When V$_\text{Mg}^{0}$ in tetragonal MgPt$_6$Sn [P4/mmm, tetragonal] (relative to the pure elements, supercell of 32 atoms) is calculated with PET-OMAD-S (machine-learned potential), the defect formation energy is 3.4 eV.
We ran GAM on orthorhombic IrGeP [Pmn2$_1$, orthorhombic] and found that its volume is 16 Å3/atom.
When Hf$_\text{Sc}$ (site 2 of 2) in rhombohedral Sc$_2$PbZrO$_6$ [R3, rhombohedral] (substituted fraction x = 1/8) is calculated with DFT-r2SCAN (remark: doubtful: the moment doesn't fit the electron count, so bands are partly filled on this k-mesh), the total magnetization of the cell is 0.555 μB and the highest spin magnetic moment among all atomic sites is 0.029 μB.
When Cu substituting for Ni in V2NiSi2 [C2/m] (1 in 6) is calculated with MACE-MPA-0 (machine-learned potential), the ΔE$_{sub}$ is 0.9 eV.
We ran DFT-HSE06 on the chalcopyrite zinc tin nitride (110) surface (10.0 Å thick film) and found that its calculated smallest direct gap is 1.423 eV.
We ran DFT-HSE06 on the trigonal V$_4$Au$_2$CN (10$\bar{1}$0) surface [P$\bar{3}$m1, trigonal] (12.6 Å thick film) and found that its E$_{vac}$ − E$_F$ is 3.6 eV.
When tetragonal AlGaPAs [I$\bar{4}$m2, tetragonal] is calculated with DFT-PBEsol, the θ$_D$^el is 282.1 K.
When Mg2GeO4 [Pbam] is calculated with MS-PBEl, the E$_{form}$ is -2.2 eV per atom.